Computed values

At the HSE06+D3(BJ) level, C6H5FN2 (P-1) (at 3 GPa) shows a theoretical Eg (direct) of 4.394 eV.
At the DD-RSH-CAM level, ordered Cs0.5K0.5IO3 (#6) ((001) in-plane biaxial strain of +1.5%, no out-of-plane cell relaxation) shows a theoretical Eg (direct) of 6.015 eV.
At the GW (G₀W₀@PBE) level, AsCl5 (arsenic(V) chloride) (#14) (using the SbCl5 cell parameters) shows a theoretical Eg (direct) of 3.537 eV.
According to HSE06, AgZnNbO4 (#82) (+1.5% (001) biaxial strain) has a theoretical Eg (direct) of 4.415 eV, an E_strain of 0.694 meV atom⁻¹ and a half-trace of the in-plane stress tensor (compression negative) of 0.554 GPa.
According to ωB97X, CuAl3P2Se2 (#115) has a theoretical Eg (direct) of 6.581 eV.
According to PBEsol, Pb4GeS5 (#79) (-1.6% (001) biaxial strain) has a theoretical Eg (direct) of 0.458 eV.
According to evGW0@PBEsol, AlSeCl7 (P1) has a theoretical Eg (direct) of 5.803 eV.
At the evGW0@r2SCAN level, La2ScInO6 (#14) (P = 6 GPa) shows a theoretical Eg (direct) of 6.251 eV.
At the DD-RSH-CAM level, layered perovskite strontium pyroniobate (#36) (-4.5% (001) biaxial strain) shows a theoretical Eg (direct) of 6.223 eV. Measurements on unstrained Sr2Nb2O7 (layered perovskite, Cmc21) find a band gap of 3.9 eV.
At the HSE06+D3 level, HfPtO4 (#12) shows a theoretical Eg (direct) of 3.587 eV and a total energy with respect to the I41md structure of 175.9 meV atom⁻¹.
According to HSE06+D3, ScTaS4 (#10) has a theoretical Eg (direct) of 0.849 eV.
At the HSE06 level, ordered Mg0.8Zn0.2Se (#166) (using the Cd4ZnSe5 cell parameters) shows a theoretical Eg (direct) of 2.108 eV.